DFT results

AlAsS$_2$ (space group P2/c, #13)
functional: HSE06 hybrid DFT
D(E) averaged from about 0.2 eV below to about 0.2 eV above E$_F$: 0.117 states/eV per atom